{"formula": "the reaction CHC(CH)OH* → CHCOH* + CH* on Ni(111)", "xc": "r2SCAN+rVV10//rev-vdW-DF2", "remark": "the same calculation in rev-vdW-DF2 missed its lab check; the barrier may be too low, as DFT didn't follow the whole path", "activation barrier from the adsorbed reactant [eV]": 0.80}
{"formula": "clean (1̄11) surface of monoclinic HfO₂", "case": "one impact of a neutral 35 eV Ar atom, incident along the normal, aimed at a point 0.1 Å from the highest atom, which is O, on a line that passes 0.10 Å from O at the top and 1.82 Å from Hf 0.9 Å below the top, slab at 0 K", "xc": "RPBE on r2SCAN geometries", "remark": "not checked against measurements; one trajectory, not a mean", "lasting energy change (of the relaxed slab and whatever left it, at rest, over the untouched slab and the free projectile) [eV]": 1.19}
{"formula": "Al₃Zr(111) (AuCu3 structure type) with 1 N_ads per cell", "case": "surface cell area 116 Å²", "xc": "r2SCAN", "mean Al-N bond length between added atoms and the substrate [Å]": 1.84, "mean Zr-N bond length between added atoms and the substrate [Å]": 2.00}
{"formula": "the gas-phase reaction Mo(NtBu)2H(NMe2) → Mo(NtBu)2 + HNMe2", "xc": "CCSD(T)//PBE0-D3(BJ)", "remark": "not checked against measurements; the saddle lies below the separated products; the products need a change of spin", "activation enthalpy at 298 K (one step) [kJ/mol]": 172.0}
{"formula": "CH₃CH(C)OH* fragmentation step giving CH₃CHC* + OH* on an Co(0001) slab", "xc": "harmonic transition-state theory on optB88-vdW//rev-vdW-DF2", "remark": "the same calculation in rev-vdW-DF2 missed its lab check on barriers", "log10 of the forward rate constant in s⁻¹ (200 °C)": 7.3, "log10 of the forward rate constant in s⁻¹ (300 °C)": 8.4, "log10 of the forward rate constant in s⁻¹ (400 °C)": 9.1, "log10 of the backward rate constant in s⁻¹ (300 °C, per site at unit coverages)": 1.6}
{"formula": "reaction Ru(acac)2(CO)2* → Ru(acac)2(CO)* + CO* on Ru(0001) precovered with 12.6 Si per nm²", "case": "1.59 nm² cell, acac: acetylacetonate", "xc": "r2SCAN+rVV10//rev-vdW-DF2", "remark": "the same calculation in rev-vdW-DF2 missed its lab check on clean surfaces' barriers; the layer has a lower arrangement that the search missed; the search may have missed a lower arrangement of the layer; DFT didn't follow the whole path; it binds differently on the clean surface", "energy of the transition state less that on the clean surface, both relative to the gas [eV]": 3.17}
{"formula": "Mo₃Si", "sg": "Pm3̄n", "case": "F interstitial, energetically preferred site, F with 1 Si and 3 Mo neighbors", "xc": "r2SCAN", "shortest F-Si distance [Å]": 1.76, "shortest F-Mo distance [Å]": 2.10, "distance of F from the nearest ideal Si site [Å]": 1.34}
{"formula": "MoSi₂", "sg": "I4/mmm", "case": "C11b, compression ∥ [110], all other σij = 0", "xc": "PBEsol", "remark": "past the first instability in r2SCAN", "true compressive stress (at 20% compressive strain) [GPa]": 71.5}